Simulation summary

crystal & case & theory & remark & result \\
\hline
SiO2 (amorphous, densified) & one triplet O2 molecule, at one cell's bottleneck, in a ring of 7 Si and 7 O atoms, centred 1.87 Å from the nearest atom of the undisturbed glass, closest contact O to O 2.36 Å, at the transition state & r2SCAN+rVV10 & the glass is a bond-switching model; the search can miss sites where the gas takes an electron or reacts & harmonic wavenumber of the guest with the glass held still (highest mode) 1610 cm-1; harmonic wavenumber of the guest with the glass held still (2nd highest mode) 340 cm-1; harmonic wavenumber of the guest with the glass held still (3rd highest mode) 320 cm-1; harmonic wavenumber of the guest with the glass held still (4th highest mode) 270 cm-1; harmonic wavenumber of the guest with the glass held still (5th highest mode) 230 cm-1 \\
organosilicate glass (SiCOH) with two methyl groups to three Si (modelled as Si27C18O45H54) & one Xe atom, at one cell's bottleneck, centred 2.39 Å from the nearest atom of the undisturbed glass, closest contact Xe to H 2.91 Å, at the transition state & r2SCAN+rVV10 & the glass is a bond-switching model & harmonic wavenumber of the guest with the glass held still (highest mode) 90 cm-1; harmonic wavenumber of the guest with the glass held still (2nd highest mode) 70 cm-1 \\